{"compound": "Sr₃Ru₂O₉ (110) surface", "space_group": "#2", "system": "O termination above Sr₂O₄, O and 2 O", "method": "r2SCAN", "site-projected magnetic moment of the outermost Ru atoms [Bohr magnetons]": 0.70}
{"compound": "NaCuZr2F11", "space_group": "P-1", "system": "(010) surface, ending in F over NaF and F, from the bulk band edges", "method": "HSE06", "ionization energy [eV]": 8.47}